First-principles data

loss of one H atom from adsorbed HCO to the Ir(111) surface, leaving CO* and H*
functional: rev-vdW-DF2
remark: this method missed its lab check
activation energy (Ea) relative to the adsorbed reactant state: 0.51 eV

loss of one H atom from adsorbed CH3CH2CH2 to the Pt(111) surface, leaving CH3CH2CH* and H*
functional: rev-vdW-DF2
remark: this method missed its lab check
activation energy (Ea) relative to the adsorbed reactant state: 0.66 eV

the reaction Al(Me-amd)(C2H5)2* → Al(Me-amd)(C2H5)* + C2H5* on Al/Ni-terminated NiAl(110), Me-amd: N,N'-dimethylacetamidinate
functional: rev-vdW-DF2
remark: this method missed its lab check
activation energy (Ea) relative to the adsorbed reactant state: 0.23 eV
ETS relative to the gas-phase reactant: -1.24 eV

AlH* → Al* + H* on CoAl(110) (Al/Co termination)
functional: r2SCAN+rVV10//rev-vdW-DF2
remark: the same calculation in rev-vdW-DF2 missed its lab check; the slab's lower magnetic state isn't used
activation energy (Ea) relative to the adsorbed reactant state: 0.16 eV

reaction Ta(N(CH3)2)2* → Ta(CH3NCH2)(N(CH3)2)* + H* on Al-terminated Al3Ta(110)
functional: r2SCAN+rVV10//rev-vdW-DF2
remark: the same calculation in rev-vdW-DF2 missed its lab check; the barrier may be too low, as DFT didn't follow the whole path
activation energy (Ea) relative to the adsorbed reactant state: 0.25 eV

decomposition of adsorbed CCHC(O)CHCC to adsorbed CCHC(O)CHC and adsorbed atomic carbon on the Rh(211) surface
functional: rev-vdW-DF2
remark: this method missed its lab check
activation energy (Ea) relative to the adsorbed reactant state: 1.05 eV

loss of one Cl atom from adsorbed SiCl3 to the Mo(321) surface, leaving SiCl2* and Cl*
functional: RPBE//rev-vdW-DF2
remark: a reactant or product has no intact minimum; further bonds break past the saddle
activation energy (Ea) relative to the adsorbed reactant state: 0.07 eV

dissociation of adsorbed CHC into adsorbed CH and adsorbed C on the Si-terminated (112) surface of tetragonal MoSi2
functional: r2SCAN+rVV10//rev-vdW-DF2
remark: the same calculation in rev-vdW-DF2 missed its lab check; a much lower path may exist
activation energy (Ea) relative to the adsorbed reactant state: 2.28 eV

the reaction CH3C(CH)NC* → CH3C(C)NC* + H* on Ni(111)
functional: optB88-vdW//rev-vdW-DF2
remark: the same calculation in rev-vdW-DF2 missed its lab check
activation energy (Ea) relative to the adsorbed reactant state: 0.43 eV

reaction Ru(C6H6)* → Ru(cyclo[CCHCHCHCHCH])* + H* on Ru(10-11)
functional: r2SCAN+rVV10//rev-vdW-DF2
remark: the same calculation in rev-vdW-DF2 missed its lab check
activation energy (Ea) relative to the adsorbed reactant state: 0.80 eV

the reaction Al(CH3CH(CH2)CH3)F2* → Al(CH3CH(CH2)CH3)F* + F* on Al/Ir-terminated IrAl(110)
functional: optB88-vdW//rev-vdW-DF2
remark: the same calculation in rev-vdW-DF2 missed its lab check
activation energy (Ea) relative to the adsorbed reactant state: 0.77 eV
ETS relative to the gas-phase reactant: -1.59 eV

CH3NH* -> CH3N* + H* on PtSi(011) with Si termination, in the b < a < c setting
functional: optB88-vdW//rev-vdW-DF2
remark: the same calculation in rev-vdW-DF2 missed its lab check
activation energy (Ea) relative to the adsorbed reactant state: 1.82 eV

SiH2I2* dissociation to SiHI2* + H* on Ni-terminated δ-Ni2Si(100) (cell axes ordered b < a < c)
functional: optB88-vdW//rev-vdW-DF2
remark: the same calculation in rev-vdW-DF2 missed its lab check; an adsorbate has partly split; it probably has a faster way to split
activation energy (Ea) relative to the adsorbed reactant state: 0.24 eV

CH2C(C)CH2(a) → CH2CC(a) + CH2(a), θ-CuAl2(001), Al termination
functional: r2SCAN+rVV10//rev-vdW-DF2
remark: the same calculation in rev-vdW-DF2 missed its lab check; the surface itself rearranges
activation energy (Ea) relative to the adsorbed reactant state: 1.69 eV

SiI2OH_ads → SiIOH_ads + I_ads on silicon-terminated Mo3Si(110)
functional: RPBE//rev-vdW-DF2
activation energy (Ea) relative to the adsorbed reactant state: 0.18 eV

loss of one H atom from adsorbed CHC to the Co(0001) surface, leaving C2* and H*
functional: optB88-vdW//rev-vdW-DF2
remark: the same calculation in rev-vdW-DF2 missed its lab check
activation energy (Ea) relative to the adsorbed reactant state: 1.25 eV